crystal	symmetry	functional	density [g/cm3]	cohesive energy per atom [eV/atom]	N(E_F) [per eV per atom]
orthorhombic CeCo5P3	Cmcm	DFT-r2SCAN	7.65	4.92	0.52